Computed values

r²SCAN gives CoNi4Cu3 [P2/m] a density of states within about 0.4 eV of the Fermi level of 0.987 states/eV per atom, a spin polarisation near the Fermi level of -60.62 % and a largest spin moment on one atom of 2.059 μB.

SG4 predicts that Ba2YS3 [C2/m] has a density of states within about 0.4 eV of the Fermi level of 0.320 states/eV per atom.

LDA predicts that Cu has a density of states within about 0.4 eV of the Fermi level of 0.299 states/eV per atom.

r²SCAN gives tin at a substitutional site in hcp Mg [P6<sub>3</sub>/mmc, no. 194] (on 1 of 36 sublattice sites) a density of states within about 0.4 eV of the Fermi level of 0.348 states/eV per atom.

optB88-vdW predicts that WGe<sub>2</sub> [P6<sub>2</sub>22, no. 180] has a density of states within about 0.4 eV of the Fermi level of 0.367 states/eV per atom.

SCAN+rVV10 predicts that neutral boron in an interstitial position in Ba<sub>3</sub>Zn<sub>4</sub>Ge<sub>2</sub> [C2/m, no. 12] (27 atoms per supercell) has a density of states within about 0.4 eV of the Fermi level of 0.514 states/eV per atom.

HSE06 predicts that a nickel dopant on a titanium site (15-fold site) in Ti<sub>5</sub>Si<sub>3</sub> [P6<sub>3</sub>/mcm, no. 193] (on 1 of 20 sublattice sites) has a density of states within about 0.4 eV of the Fermi level of 0.455 states/eV per atom.

GGA-PBEsol gives a neutral Ag vacancy (site 1 of 2) in CrAg3S4 [I-42m] (32-atom cell) a density of states within about 0.4 eV of the Fermi level of 0.368 states/eV per atom, a spin polarisation near the Fermi level of 56.23 %, a net spin moment of the cell of 2.966 μB and a largest spin moment on one atom of 1.092 μB.

LDA predicts that a platinum dopant on an iron site in Co<sub>2</sub>FeSi [Fm-3m, no. 225] (12.5% Pt doping) has a density of states within about 0.4 eV of the Fermi level of 1.144 states/eV per atom, a spin polarisation near the Fermi level of -61.50 %, a net spin moment of the cell of 35.99 μB and a largest spin moment on one atom of 2.578 μB.

r²SCAN gives TiV<sub>5</sub>Sb<sub>2</sub> [P-4m2, no. 115] a density of states within about 0.4 eV of the Fermi level of 0.999 states/eV per atom.

N12 gives Ti<sub>5</sub>TaAl<sub>2</sub>C<sub>4</sub> [P-3m1, no. 164] a density of states within about 0.4 eV of the Fermi level of 0.365 states/eV per atom.

HSE06 gives Ni5PbAs [P4/mmm] a density of states within about 0.4 eV of the Fermi level of 0.388 states/eV per atom.

OFR2 gives neutral silver on the platinum site in Mo<sub>6</sub>PtAg [Pm-3, no. 200] (32 atoms per supercell) a density of states within about 0.4 eV of the Fermi level of 0.894 states/eV per atom.

HSE06 predicts that a neutral Pt vacancy (site 1 of 4) in Pt9CuZn2 [P4/mmm] (48-atom cell) has a density of states within about 0.4 eV of the Fermi level of 0.592 states/eV per atom.

BEEF-vdW gives Fe substituting for Cu (site 3 of 3) in TiCu3Zn4 [P4/mmm] (1 in 12) a density of states within about 0.4 eV of the Fermi level of 0.564 states/eV per atom, a spin polarisation near the Fermi level of -9.61 %, a net spin moment of the cell of 3.831 μB and a largest spin moment on one atom of 2.501 μB.

HSEsol gives SrHfPt [P4/nmm, no. 129] a density of states within about 0.4 eV of the Fermi level of 0.714 states/eV per atom.